Calculated properties

| Crystal | Symmetry | Case | Functional | Remark | Result |
|---|---|---|---|---|---|
| the transition state for diffusion of O into the Si-terminated C54-TiSi2(111) surface | - | axes a < b < c, 1.5 O atoms/nm², between its most stable site on the surface and that up to 2.15 Å deep | rev-vdW-DF2 | the clean surface is partly reconstructed | frozen-host vibration frequency of the oxygen atom for the softer of its two modes transverse to the path 444 cm^-1; upper transverse-mode frequency of oxygen in the rigid-lattice approximation 569 cm^-1 |
| EtOH adsorbed on bare monoclinic ZrO2(-111) | - | coverage 0.75 per nm², intact | HSE06-D3//r2SCAN+rVV10 | - | ΔE_ads (negative means binding) -1.50 eV |
| reaction HCl* → Cl* + H* on Si-terminated tetragonal MoSi2(112) precovered with 8.1 Cl per nm² | - | supercell area of 1.24 nm² | harmonic transition-state theory on rev-vdW-DF2 | this method missed its lab check on clean surfaces' barriers; the surface itself rearranges; the layer has a lower arrangement that the search missed; counts from the reactant's rearranged layer; the top may be too high, as its layer is in a higher form than the reactant's; may include a further rebuilding of the surface | log10(k_rev/s⁻¹) at 300 °C, per site at unit coverages 4.3 |
| LaPd2Si2 | I4/mmm | monocrystalline with (001) top facet, current flow in the plane of that facet and normal to [100], zero surface specularity | r2SCAN + a Boltzmann size-effect model | not checked against measurements; its bulk resistivity comes from a calculation that missed its lab check | resistivity at 295 K for a film thickness of 5 nm 41.4 micro-ohm cm; resistivity at 295 K for a film thickness of 10 nm 34.0 micro-ohm cm; resistivity at 295 K for a film thickness of 20 nm 29.6 micro-ohm cm |
| Ir | Fm-3m | As_Ir at the (111) intrinsic stacking fault | DFT-r2SCAN | not checked against measurements | ΔE_seg (site adjacent to the fault plane, nearest position, negative = segregation favored) -0.329 eV |
| Cl_Mo in Mo3Si(110) (Si-terminated, site depth 2.4 Å) | - | - | BEEF-vdW on rescaled rev-vdW-DF2 geometries | the same calculation in rev-vdW-DF2 missed its lab check on pure metals; metastable, as a structure with a displaced host atom lies over 1 eV lower | incorporation energy of Cl in place of Mo (Cl supplied by gaseous HCl minus ½ H2, displaced atom going to crystalline Mo) 4.76 eV; impurity segregation energy, E(this site) − E(same site type 4.1 Å deep) 0.18 eV |
| amorphous In-Ga-Zn oxide (In:Ga:Zn = 1:1:2) | - | O atom (bonded to 4 Zn; 3.48 Å from the defect) at interstitial H (charge +1; as a hydroxyl; nearest metals Ga at 2.5 Å, Zn at 2.6 Å, Zn at 2.6 Å, Ga at 2.7 Å and In at 2.7 Å) | DFT-r2SCAN | such values missed their lab check; a learned potential made the glass | ¹⁷O C_Q -2.64 MHz; asymmetry parameter of the nuclear quadrupole interaction 0.85 |
| gaseous WCl5(SH) | - | name: pentachloro(sulfanyl)tungsten | ωB97M-V without VV10//ωB97X-D3(BJ) | not checked against measurements | static isotropic electronic polarizability α_iso 22.5 Å³ |
| Ru(0001) with a quarter monolayer of atomic oxygen adsorbed at hcp hollows in a (2×2) arrangement | - | intact adsorbed Zr(NMe2)4, adsorbate coverage of 0.99 per nm² | r2SCAN on r2SCAN+rVV10 geometries | - | work function after adsorption 3.85 eV |
| OH-terminated amorphous Al2O3 (7.2 OH nm⁻²) | - | reaction Mo(cht)(CO)3 → Mo(cht)(CO)2* + CO (Mo(cht)(CO)3 = tricarbonyl(cycloheptatriene)molybdenum) at a full inhibitor layer of acetylacetone (enol) (bound by Hacac + OH* → C5H7O2* + H2O; 3.6 per nm²), less one molecule per cell,, at a gas pressure of 10 Pa, in a 1.11 nm² simulation cell | transition-state theory on r2SCAN+rVV10 | not checked against measurements; a lower path may exist; an unconfirmed saddle; one patch of a glass that a learned potential made; the slab has a lower form; with estimated vibrations | activation energy of the reaction from the adsorbed state, from the local Arrhenius slope at 250 °C 2.72 eV; log10 of the pre-exponential factor for the reaction from the adsorbed state in s⁻¹ at 250 °C 11.8; log10 of the first-order rate constant for reaction of the adsorbed species, in s⁻¹, at 250 °C -14.4; log10 of the back-reaction rate constant in s⁻¹ at 250 °C 10.0; log10 of the reactive sticking coefficient at 250 °C -26.4 |
| SrF2 (111) | - | reaction Sr(Me2amd)* + F* → Sr vacancy + SrF(Me2amd)(g) (Me2amd = N,N'-dimethylacetamidinate) at a top Sr atom (originally bonded to 7 F), 1.29 nm² supercell | r2SCAN+rVV10 | not checked against measurements | E_des of the etch product 5.79 eV |
| gas-phase dissociation SiCl3(OMe)⁺ → SiCl3 + OCH3⁺ (rearranged) | - | - | ωB97M-V//ωB97X-D3(BJ) | not checked against measurements | dissociation energy at 0 K 1.60 eV |